Computed values

| Crystal | Symmetry | observed | Theory | Formation energy per atom [eV per atom] |
|---|---|---|---|---|
| GaBr₃ | #14 | GaBr3 (phase not stated): formation enthalpy -386.6 kJ/mol (298 K) | HSE06 | -0.96 |
| B1 CaO | - | formation enthalpy -3.291 eV/atom (cubic, 298 K) | rev-vdW-DF2 | -3.19 |